the transition state for diffusion of O into the stepped Rh(211) surface (the most weakly bound atom of an adsorbed layer of 5.6 O atoms/nm² (4 per cell), with the others left on the surface, between its most stable site on the surface and that up to 2.15 Å deep) was studied in rev-vdW-DF2, where its vertical position of O above the clean surface's outermost atoms equals -2.15 Å, its minimum O–Rh interatomic distance equals 1.95 Å, its distance d_O–O to the nearest neighbouring O of the overlayer equals 3.91 Å and its QTAIM charge of O equals -0.85 e.